Calculated properties

1. tetragonal InSn3 intermetallic (I-42d): rMS-RPBEl energy of formation 0.0 eV per atom
2. triclinic C5H4N2O3S2 (P-1), -3.6% biaxial strain in the (001) plane: rVV10 (remark: doubtful) hole mass (harmonic mean over directions) 1.752 m_e
3. tetragonal V7Ir intermetallic (I4/mmm): MACE-MPA-0 (machine-learned potential) energy of formation -0.3 eV per atom
4. trigonal Ni7Cu2 intermetallic (P-31m), at 4 GPa: DFT (r2SCAN) volume 10 Å³ per atom
5. cubic ScO2 (scandium oxide) (Fm-3m): hybrid DFT (HSE06) computed band gap 0.0 eV
6. rhombohedral MoAlO2 (molybdenum aluminum oxide) (R-3m), at 8 GPa: PET-OMAD-S (machine-learned potential) volume 10 Å³ per atom
7. orthorhombic NOCl (Pnma), at 1 GPa: HSE06+D3 longest distance from O to its first shell of neighbours 1.113 Å, change in volume -7.693 %
8. In3GaTe2Se2 (R3m), -2.4% biaxial strain in the (0001) plane: HSE06+D3 computed band gap 0.9 eV
9. tetragonal HfRhPtZn intermetallic (I-4m2): hybrid DFT (HSE06) computed band gap 0.0 eV
10. monoclinic LaY2Co4Ga2 intermetallic (C2/m): DFT (r2SCAN) (remark: doubtful: the average over energy may be far from the value at the Fermi level itself, and can even change the other way) density of states within about 0.2 eV of the Fermi level 0.664 states/eV per atom
11. rhombohedral TaNi4 intermetallic (R-3m): hybrid DFT (HSE06) net moment 0.6 μB per atom
12. Mo3Ru2Cu3 (R32): MS1 volume 14 Å³ per atom
13. orthorhombic CaRuN3 (calcium ruthenium nitride) (Cmcm), on the lattice of CaFeN3: hybrid DFT (HSE06) density of states within about 0.2 eV of the Fermi level 0.346 states/eV per atom
14. rhombohedral CsCrTe2 (cesium chromium telluride) (R3m): DD-r²SCANH largest spin moment on one atom 3.402 μB
15. orthorhombic Sc3InAl2N6 (scandium indium aluminum nitride) (Amm2), +2.4% uniaxial strain along [010], other dimensions held: DFT (r2SCAN) energy relative to the unstrained cell 5.915 meV/atom, uniaxial stress, positive in tension 7.409 GPa
16. rhombohedral ScLuB2O6 (R-3): DFT (r2SCAN) volume 11 Å³ per atom